With Quantum ESPRESSO (PBE, unrelaxed), we obtain for NiAl (B2) at Al richness 0.8 an area fraction of the dominant facets of 84.8 %, an average electronic work function (EWF) of 4.80 eV and a spread in electron work function (EWF) of 213 meV.
With VASP (PBEsol), we obtain for Rh3Ta in the L1_2 structure at tantalum richness 0.18 an area fraction of the dominant facets of 35.4 %, an average electronic work function (EWF) of 4.75 eV and a spread in electron work function (EWF) of 281 meV.